4H-silicon carbide [P63mc], Ca at the Si position (Ca_Si), at a cubic (k) Si lattice site, total spin moment 2 μB in the 0 charge state and 1 μB in the -1 charge state by r2SCAN + one-dimensional multiphonon theory with HSE06 coupling (remark: the spin is unsure; from an extrapolated curve; other routes probably dominate; such values missed their lab check badly, and real capture can be far faster) -> direct multiphonon hole capture cross-section at 300 K, charge state -1 2.6e-15 cm²
AlCu3 [Pmmn], random vacancies on the Al sublattice, 25% of Al sites, equivalent to 6.2 per 100 total lattice sites, no thermal vibrations, isotropic average by r2SCAN + Kubo-Greenwood on PBEsol geometries (remark: not checked against measurements) -> ρ0 21.2 μΩ·cm, specific residual resistivity of the defects ρ0/c 3.4 μΩ cm per % of sites
amorphous mixed oxide of indium, gallium and zinc in the atomic proportions 4:2:3, Ga atom (with a share of the trapped electrons; neighbours O at 1.86, 1.90 and 1.94 Å; nearest metal In at 2.76 Å; 3.07 Å from the defect) at interstitial H (charge -1; as a hydroxyl; nearest metals Zn at 2.7 Å, Ga at 2.7 Å, Zn at 2.7 Å, In at 2.8 Å and In at 3.0 Å) by r²SCAN (remark: a learned potential made the glass; metals trap two of the electrons, and in HSE06 such forms are almost never as stable as charge +1; includes a lasting rearrangement of the glass) -> ns(defect) − ns(no defect) within the same atom's sphere 0.09
nickel monoaluminide [Pm-3m], step (edge ∥ [010]) on the (100) surface (Al termination), stepped (501) surface, 14.3 Å terraces separated by unreconstructed monolayer-high steps, edge termination favored by PBEsol at the middle of the chemical potential range, least coordinated site Al with 8 neighbors, 0.5 Al atoms per period short of the bulk-plus-terrace count by PBEsol -> decrease in step formation energy per step period upon structural relaxation 112 meV, number of missing neighbors within 2.98 Å per step period, in excess of those of the terraces 2, unit cell length along the step edge 2.86 Å, height of the surface step 2.86 Å
germanium-I, substitutional C atom next to a substitutional N atom (C_Ge–N_Ge), at the measured lattice, charge -1, atom: C with 3 Ge at 1.94 Å, part of the defect by r²SCAN -> ground-state q_Bader(C) -1.25 e
aqueous reaction of water with the Y2O3 model cluster YCl2(H2O)-OY(OH)2(H2O) that breaks the Y–O bond, hydrolysis in pure H₂O, 3 explicit waters in addition to the reactants by ωB97M-V/C-PCM//B3LYP-D4 (remark: this method missed its lab check; the metal has fewer neighbors than in many solids, so may react far more easily than its film; the metal may hold too few waters; ωB97M-V's barriers on metals are below measured ones; forms with a further bridge, which can be much lower, were left out) -> effective activation Gibbs energy at 25 °C (maximum rise above the lowest preceding minimum, reactants included) 36.8 kJ/mol, log10 k (Eyring, per bond, k in s⁻¹, 25 °C, pure water) 6.4
gas-phase dissociative electron attachment e⁻ + AlCl2(NEtMe) → AlCl(NEtMe) + Cl⁻ by ωB97M-V//ωB97X-D3(BJ) (remark: not checked against measurements) -> reaction threshold energy from thermochemistry at 0 K 1.62 eV
two H sitting in one O vacancy of amorphous InGaZnO4, Fermi level at the conduction band minimum (CBM), statistics over 14 possible electron trap sites by HSE06 (relaxed in HSE06) (remark: a learned potential made the glass; not checked against measurements) -> site fraction with stable q = +2 100 %
methylated a-SiO2 slab modeling SiOCH, bearing 2.8 Si-CH3 groups and 1.4 OH groups per nm², reaction O-H* + Si2H6 → O-SiH2(SiH3)* + H2, 1.45 nm² surface unit cell, gas-phase pressure of 10 Pa by transition-state theory on ωB97M-V//r2SCAN+rVV10 (remark: not checked against measurements; one patch of a glass that a learned potential made; the slab may have a lower form) -> common logarithm of k_des in s⁻¹ for the volatile product at 250 °C 12.8
bare TiO2 anatase (001), etch step CH3F(g) → CH3 (on 1 O) + F (on 1 Ti) (CH3F breaking its C-F bond), A = 1.28 nm² per surface cell by RPBE//r2SCAN+rVV10 (remark: not checked against measurements; a higher saddle may lie on the way; the saddle covers only a later part of the step; the saddle covers only part of the step) -> reverse activation energy 3.01 eV
CuAl2 [I4/mcm], Mn migration by the vacancy mechanism, on Al's site, paired with a vacancy of Al, rich limits set by the pure elements or spontaneous vacancies, ignoring other compounds by optB86b-vdW on r2SCAN geometries (remark: the same calculation in r2SCAN missed its lab check; an upper bound; diffusion in real samples may be far faster) -> activation energy of diffusion with equilibrium vacancies, Cu-rich 1.72 eV, activation energy of diffusion with equilibrium vacancies, Al-rich 1.96 eV
surface reaction RhF2_ads → RhF_ads + F_ads on single-crystal Rh(111) by r2SCAN+rVV10//rev-vdW-DF2 (remark: the same calculation in rev-vdW-DF2 missed its lab check; no saddle, as the path falls straight to the products; the slab's lower magnetic state isn't used) -> energy of the highest point on the proposed path relative to the adsorbed reactant 0.61 eV
gas-phase dissociative ionization e⁻ + Hf(SiH3)(OMe)3 → Hf(SiH3)(OMe)2⁺ + OCH3 + 2 e⁻ by r2SCAN-D4//ωB97X-D3(BJ) (remark: not checked against measurements) -> reaction threshold energy from thermochemistry at 0 K 11.29 eV
gas-phase reaction Al(dmap)(CH3)2 → Al(CH3N(CH2)CH2CH(CH3)O)(CH3) + CH4, dmap: 1-dimethylamino-2-propoxide by rev-vdW-DF2//PBE0-D3(BJ) (remark: the same calculation in ωB97M-V missed its lab check on main-group barriers) -> activation enthalpy at 298 K (one step) 216.4 kJ/mol
sp²-hybridized amorphous BN, reaction B-N + NH3 → B-NH2 + H-N of one molecule with one B-N bond, one scissile bond of 1.48 Å selected for a low-lying transition state, with 3 N around the target B and 3 B around the leaving N, whose other bonds are at 102° and 143° to it by r2SCAN+rVV10 (remark: not checked against measurements; the glass is a bond-switching model) -> energy of the pre-reaction complex relative to the gas-phase molecule and the bare glass -1.36 eV
amorphous mixed oxide of indium, gallium and zinc in the atomic proportions 2:1:3, H atom (neighbours Ga at 1.61 Å (which has 3 O), In at 2.04 Å (5 O); nearest O at 2.56 and 2.68 Å; H at 2.19 Å) at an O vacancy holding two H (charge 0; as two H on metals; the missing O was bonded to 1 In, 1 Ga and 2 Zn; nearest metals Ga at 1.9 Å, Zn at 2.1 Å, Zn at 2.1 Å, In at 2.4 Å and Zn at 3.3 Å) by LAK on r2SCAN geometries (remark: such values missed their lab check, which had only other elements; a learned potential made the glass) -> nuclear quadrupole coupling constant C_Q of ²H 0.092 MHz, EFG asymmetry parameter η 0.03
Hg2Rb [Imma], relaxed using the r2SCAN functional, a the shortest axis and c the longest by LAK + Boltzmann transport with a constant mean free path (remark: the same calculation in r2SCAN missed its lab check) -> Hall carrier density at 295 K from the absolute value of the average Hall coefficient 1.55 ×10²² cm⁻³, Hall mobility per nm of mean free path at 295 K 1.84 cm² V⁻¹ s⁻¹
gaseous TeI4, name: tellurium tetraiodide by PBE0-D3(BJ)//ωB97X-D3(BJ) (remark: not checked against measurements; probably a little low, as the bonds to iodine come out too short) -> EA_vert 2.47 eV, negative-ion vertical detachment energy 3.93 eV
aqueous-phase [Ru(HO2)(OH)4(H2O)]−, octahedral, triplet, ligand bound by 1 O, protonated at O; ligand, in any protonation state: peroxide by ωB97M-V/SMD//B3LYP-D4 with no outer waters -> E(HOMO) -8.838 eV, orbital energy of the possibly diffuse LUMO -0.369 eV, gas-to-solution transfer energy (continuum solvent model) -349.2 kJ/mol, dipole moment relative to the centre of mass 9.00 D
SiH4* + Cl* → SiH3* + HCl* on Mo(110) (8.9 Cl/nm² precoverage), lateral cell area: 1.12 nm² by rev-vdW-DF2 (remark: not checked against measurements; an adsorbed state may be short-lived; it may split as it lands; the layer rearranges into a higher form than its reference, and a lower one may exist) -> energy change of the surface reaction, each species adsorbed on its own 0.78 eV
adsorbed Cp layer on the Si-terminated CoSi2(111) surface, lateral cell area: 1.49 nm² by r2SCAN+rVV10//rev-vdW-DF2 (remark: not checked against measurements) -> average formation energy per adsorbate with respect to CH4 and H2 gases, 0.7 adsorbates/nm² 5.84 eV, average formation energy per adsorbate with respect to CH4 and H2 gases, 1.3 adsorbates/nm² 5.92 eV, average formation energy per adsorbate with respect to CH4 and H2 gases, 2.0 adsorbates/nm² 5.96 eV, average formation energy per adsorbate with respect to CH4 and H2 gases, 2.7 adsorbates/nm² 6.04 eV, average formation energy per adsorbate with respect to CH4 and H2 gases, 4.0 adsorbates/nm² 6.37 eV, average formation energy per adsorbate with respect to CH4 and H2 gases, 4.7 adsorbates/nm² 6.50 eV
CHCHC* dissociation into CHC* and CH* on the N/Ti-terminated TiN(100) surface by harmonic transition-state theory on r2SCAN+rVV10//rev-vdW-DF2 (remark: the same calculation in rev-vdW-DF2 missed its lab check on barriers) -> log10 k_fwd (s⁻¹) at 200 °C -6.5, log10 k_fwd (s⁻¹) at 300 °C -3.1, log10 k_fwd (s⁻¹) at 400 °C -0.8, base-10 logarithm of the per-site reverse rate constant in s⁻¹ at 300 °C and unit coverages 5.6
zinc-blende aluminum arsenide, N at the As position (N_As), electrically neutral by r²SCAN -> separation between the nitrogen atom and each of its 4 nearest aluminum atoms 2.02 Å, N–Al stretching force constant for the 4 nearest Al neighbors 3.3 eV/Å²
surface reaction AlH(CH3)2Cl* + Ti(CH3)Cl2* ⟶ Al(CH3)2Cl* + TiH(CH3)Cl2* on the Al-terminated Al3Ti(110) slab by harmonic transition-state theory on rev-vdW-DF2 (remark: this method missed its lab check on barriers; an adsorbate has partly split; the program warned about an electronic state; only an estimate, as no saddle converged) -> base-10 logarithm of the per-site reverse rate constant in s⁻¹ at 300 °C and unit coverages 1.4
ordered Hf0.5Zr0.5O2 [P21], Gd at the Zr position (Gd_Zr), ordered compound, μi set to the pure elements by r2SCAN with HSE06 band edges (remark: the guest's 4f shell is frozen; not checked against measurements) -> formation energy with the Fermi level at midgap 0.91 eV, most stable charge state with the Fermi level at midgap -1 e
gaseous V(SH)4, name: tetrakis(sulfanyl)vanadium by ωB97M-V//ωB97X-D3(BJ) -> cation relaxation energy (E_relaxed − E_neutral geometry) -0.33 eV, anion relaxation energy (E_relaxed − E_neutral geometry) -0.49 eV
monoclinic hafnia [P21/c], Co interstitial (Co_i), total spin moment of 1 μB in the -2 charge state and 0 μB in the -3 charge state by DD-r2SCAN (remark: one charge is never the lowest (negative U); may be a broken-symmetry spin state; such values missed their lab check) -> relaxation energy in charge state -2, from the equilibrium geometry of charge state -3 0.86 eV, Huang–Rhys factor on the q = -2 potential energy surface, starting from the q = -3 structure 28, effective harmonic phonon energy of the q = -2 potential energy curve in the -2/-3 configuration coordinate diagram 24 meV, relaxation energy in charge state -3, from the equilibrium geometry of charge state -2 0.86 eV, Huang–Rhys factor on the q = -3 potential energy surface, starting from the q = -2 structure 27, effective harmonic phonon energy of the q = -3 potential energy curve in the -2/-3 configuration coordinate diagram 25 meV
amorphous In-Zn oxide (In:Zn = 1:1), O atom (bonded to 1 In and 3 Zn at 1.91 to 2.23 Å), defect-free, quenched sample 4 by r²SCAN (remark: such values missed their lab check; a learned potential made the glass) -> C_Q (e²qQ/h) of ¹⁷O 2.97 MHz, EFG asymmetry parameter η 0.24
aqueous-phase [B(C2H4NO2)(OH)3]−, tetrahedral, singlet, ligand bound by 1 amine N; ligand, in any protonation state: glycinate by ωB97M-V/SMD//B3LYP-D4 with no outer waters -> B-N(amine) bond order (Wiberg) 0.53, lowest B–OH Wiberg bond index 0.82, max Wiberg BO for B–hydroxo bonds 0.86
transition state for diffusion of O into the ferromagnetic Co(0001) surface, θ_O = 2.1 atoms/nm², between the lowest energy minima in the depth ranges 0–2.15 Å and 2.15–4.3 Å by rev-vdW-DF2 -> maximum displacement of the host atoms 0.30 Å, E_strain(host) 1.64 eV
reaction W(CO)4(N2)(g) + e⁻ → W(CO)4⁻(g) + N2(g) by B2GP-PLYP-D3(BJ)//ωB97X-D3(BJ) (remark: not checked against measurements) -> reaction threshold energy from thermochemistry at 0 K -0.88 eV
β-Si3N4(0001) with 6.0 NH2/nm² and 6.0 NH/nm², band of the antisymmetric Mo-Cl stretch of Cl bonded to Mo (mixed with the skeletal bend at Mo bonded to four Cl and N; one mode per cell) at the reacting site before the step N-MoCl4* + NH3 → N-MoCl3(NH2)* + HCl (earlier: MoCl5 binds at N-H and loses Cl as HCl; one surface proton had also moved), A_cell = 1.5 nm² by r2SCAN+rVV10 (remark: such values missed their lab check in r2SCAN+rVV10; less sure, as it couples to atoms that were held) -> harmonic wavenumber 377 1/cm, harmonic vibrational frequency upon H-to-D isotopic substitution 376 1/cm